Calculations on CaCs$_{2}$ClI$_{3}$ (Immm) with PET-OMat-S (machine-learned potential) (remark: without LO-TO splitting) yield a top zone-centre optical mode of 232 cm^-1.
With rVV10, we obtain for C$_{2}$H$_{9}$N$_{4}$O$_{4}$As (Cc) (0.5 GPa) (remark: without LO-TO splitting) a top zone-centre optical mode of 3415 cm^-1.
Calculations on FePd3Cu (Cmcm) with PBEsol (remark: without LO-TO splitting) yield a top zone-centre optical mode of 246 cm^-1.
With MACE-MPA-0 (machine-learned potential), we obtain for InGe$_{3}$O$_{6}$H$_{3}$ (R3m) (remark: doubtful: it relaxed to a cell whose proportions differ from the given one's by over 8%; without LO-TO splitting) a top zone-centre optical mode of 3727 cm^-1.
With PBEsol, we obtain for Cs2ZnSi (No. 63) (remark: without LO-TO splitting) a top zone-centre optical mode of 342 cm^-1.
With SevenNet-l3i5+D3(BJ) (machine-learned potential), we obtain for C$_{4}$H$_{12}$F$_{2}$CuN$_{20}$ (P4nc) (remark: without LO-TO splitting) a top zone-centre optical mode of 3434 cm^-1.
Calculations on ZnPt$_{4}$Ru (P4/mmm) with PET-OMat-S (machine-learned potential) (remark: without LO-TO splitting) yield a top zone-centre optical mode of 212 cm^-1.
Calculations on Y$_{3}$PSb$_{2}$ (P$\bar{3}$m1) with PBEsol (remark: without LO-TO splitting) yield a top zone-centre optical mode of 262 cm^-1.